Calculated properties

Al4 Cu1 Ru1 (#166), neutral Al-site vacancy (10-fold site), 24-atom host supercell by r2SCAN meta-GGA => mean outward shift of the defect site's first shell of neighbours -0.049 Å, largest shift of a host atom 0.241 Å